Computed values

We ran r²SCAN+rVV10 shifted to the HSE06 gap on BaBiMg2Sb (#156) and found that its long-wavelength index of refraction is 3.15, its high-frequency dielectric constant is 9.89, its real part of the complex refractive index at 589 nm is 4.27, its optical anisotropy Δn in the long-wavelength limit is 0.041, its 589 nm birefringence is 0.387 and its absorption threshold for vertical transitions at α = 1 μm⁻¹ is 1.68 eV. When AlAu4Mn (#12) is calculated with DFT-r2SCAN (remark: metallic, and in good metals electrons carry most of the heat), the ratio of bulk modulus to shear modulus is 4.45, the speed of longitudinal sound waves is 3.52 km/s, the transverse acoustic velocity is 1.46 km/s, the average speed of sound is 1.65 km/s, the Debye temperature is 193 K and the amorphous limit of the lattice thermal conductivity is 0.55 W/(m·K). We ran DFT-r2SCAN on LiCu3TiS4 (P-43m) and found that its calculated smallest direct gap is 2.12 eV. When MnRu3Ta2 (#123) is calculated with DFT-r2SCAN, the magnitude of the Mn spin magnetic moment with spin-orbit coupling is 4.01 Bohr magnetons. We ran DFT-r2SCAN on EuLiO4Si (#14) and found that its effective electron mass in the a direction is 9.4 m₀, its effective mass of electrons along the crystallographic b axis is 38 m₀ and its effective electron mass along c* is 43 m₀. When InPd9Sn2 (#123) is calculated with DFT-r2SCAN (remark: metallic, and in good metals electrons carry most of the heat), the ratio of bulk modulus to shear modulus is 3.45, the speed of longitudinal sound waves is 4.49 km/s, the transverse acoustic velocity is 2.05 km/s, the average speed of sound is 2.31 km/s, the Debye temperature is 273 K and the amorphous limit of the lattice thermal conductivity is 0.75 W/(m·K). When CuPtZn4 (#12) is calculated with DFT-r2SCAN, the heat of formation is -0.3 eV/atom. We ran DFT-r2SCAN on In6Sc5 (#71) and found that its logarithmic volume derivative of the magnetic moment is -0.71 and its modulus of hydrostatic compression is 62.4 GPa. When LaMoN3 (#40) is calculated with r²SCAN shifted to the HSE06 gap, the a-axis refractive index at 589 nm is 3.22, the refractive index along the b axis at 589 nm is 2.90 and the index of refraction along c at a wavelength of 589 nm is 2.96. We ran r²SCAN+rVV10 on Cl6Cs2CuI (#139) and found that its electron effective mass mn* (density of states) is 1.1 m₀, its Nc at room temperature is 2.8e+19 cm⁻³, its energy separation to the next conduction band is 1.76 eV, its effective mass (holes) is 0.51 m₀, its hole DOS mass mdh is 3.6 m₀ and its effective DOS Nv (T = 300 K) is 1.7e+20 cm⁻³. When Ag5AlSc6 (#65) is calculated with DFT-r2SCAN, the absorptive part of the interband relative permittivity at 0.5 eV is 72, the absorptive part of the interband relative permittivity at 0.75 eV is 26, the absorptive part of the interband relative permittivity at 1 eV is 15, the absorptive part of the interband relative permittivity at 1.25 eV is 14, the absorptive part of the interband relative permittivity at 1.5 eV is 12 and the absorptive part of the interband relative permittivity at 2 eV is 9.2. We ran DFT-r2SCAN on GeMg2Rh3 (#65) and found that its Vzz at the Ge nucleus is -1.46 ×10²¹ V/m², its Ge-site field-gradient asymmetry parameter is 0.08, its modulus of the germanium nuclear quadrupole coupling e²Qq/h is 6.94 MHz and its maximum germanium nuclear quadrupole resonance (NQR) frequency is 1.16 MHz. We ran DFT-r2SCAN on Au4Ga3 (#139) and found that its ρλ along the worst axis is 31.0 ×10⁻¹⁶ Ω m². When HfSiTe4 (Cmc21) is calculated with r²SCAN+rVV10, the rigidity modulus is 21.8 GPa, the E is 52.8 GPa, the Poisson's coefficient ν is 0.21, the theoretical density is 6.84 g/cc, the modulus of hydrostatic compression is 26.9 GPa and the universal elastic anisotropy index is 1.1. When LaNi2 (#141) is calculated with DFT-r2SCAN, the bulk modulus is 92 GPa. We ran DFT-r2SCAN on L21 Co2HfSi and found that its magnitude of the Co spin magnetic moment with spin-orbit coupling is 1.18 Bohr magnetons and its total spin mag. moment incl. SO coupling is 2.00 μB per formula unit. When C6H5BrN2O2 (#33) is calculated with r²SCAN+rVV10, the electron effective mass is 14.00 m₀. We ran r²SCAN+U on CrGaO6V2 (#146) and found that its bulk modulus is 228 GPa. When Ni7SbP2 (I4/mmm) is calculated with DFT-r2SCAN, the Re(ε) at 633 nm is -2.8 and the ε2 at 633 nm is 17. When CaFe3Si4O12 (C2) is calculated with r²SCAN+U shifted to the HSE06 gap, the long-wavelength index of refraction is 1.75, the high-frequency dielectric constant is 3.06, the real part of the complex refractive index at 589 nm is 1.77, the optical anisotropy Δn in the long-wavelength limit is 0.032, the 589 nm birefringence is 0.035 and the Abbe number is 44. When Br6In2RbU (#146) is calculated with r²SCAN+U, the Vzz at the Rb nucleus is 1.95 ×10²¹ V/m², the Rb-site field-gradient asymmetry parameter is 0.00, the modulus of the rubidium nuclear quadrupole coupling e²Qq/h is 6.29 MHz and the maximum rubidium nuclear quadrupole resonance (NQR) frequency is 3.14 MHz. When AgAu6Zn6 (#191) is calculated with DFT-r2SCAN, the average interband contribution to Im(ε) in the 800–2500 nm range is 44. When FeP2RuY (#119) is calculated with DFT-r2SCAN, the number of electrons in occupied 3p states per P atom is 3.5 and the P 3p-band center vs. EF (occupied states) is -5.38 eV. We ran DFT-r2SCAN on BBaGaIr2 (#107) and found that its ħω_p (intraband, unscreened) is 1.69 eV, its minimum unscreened plasma energy over polarizations is 1.36 eV, its lowest plasmon energy ħω_pl is 12.41 eV, its solar absorptance αs (opaque) is 56 %, its T_vis of a 10 nm film is 36 % and its width of the photon-energy range with hyperbolic dispersion is 0.00 eV.